DFT results

## Au2InLu2 in P4/mbm, #127
RPBE results
remark: not checked against measurements; the phonons aren't converged; the lattice has imaginary phonons at 295 K in one or more functionals
EPC constant λ: 0.507
electron–phonon transport coupling parameter λtr for current along a: 0.524
transport EPC constant λtr (c axis): 0.684
logarithmic average phonon frequency ω_log: 6.21 meV

## Cu2LaSi2 in I4/mmm, #139
RPBE results
remark: not checked against measurements
EPC constant λ: 0.240
electron–phonon transport coupling parameter λtr for current along a: 0.252
transport EPC constant λtr (c axis): 0.242
logarithmic average phonon frequency ω_log: 18.7 meV